At the DFT (r2SCAN) level, monoclinic ZrO$_2$ (remark: doubtful) shows a hole conductivity effective mass (directional harmonic mean) of 2.654 m₀.